Crystal & Space group & Case & Functional & Remark & ν$_{res}$, lowest resonant scattering frequency of phonons, sharp or broad, from phase shifts [THz] \\
\hline
3C-SiC & F-43m & vanadium at the C position, charge state +1, 2 unpaired electrons, off-site V resembling a vacancy-interstitial pair & HSE06 (partly with r2SCAN force constants) + T-matrix & not checked against measurements; the defect's scattering is probably a little low; a charged defect's resonance can depend on the cell's size; leaves out scattering by the defect's spin or reorientation & 3.4 \\